cubic CuAlC$_4$N$_4$ [P$\bar{4}$3m] | DFT-HSE06 (remark: doubtful: it includes the strain energy of another functional's geometry) | energy of formation 0.2 eV per atom